Computed values

triclinic C₁₄H₁₆Cl₂N₂O₆ in P-1, at 8 gigapascals by r2SCAN+D3(BJ) (remark: doubtful) → hole effective mass (harmonic mean over directions) 3.826 m_e
orthorhombic ordered SnPb₃Se₃Te₀.₅S₀.₅ in Imm2 by PET-OMat-S (machine-learned potential) (remark: without LO-TO splitting) → top zone-centre optical mode 173 cm-1
rhombohedral IrO₆Sc₃ in R-3, biaxially strained by +1% in the (0001) plane, cell otherwise fixed by r²SCAN → calculated Eg^dir 2.414 eV
NbTiW4CN5 in Pm by MACE-MPA-0 (machine-learned potential) (remark: without LO-TO splitting) → top zone-centre optical mode 513 cm-1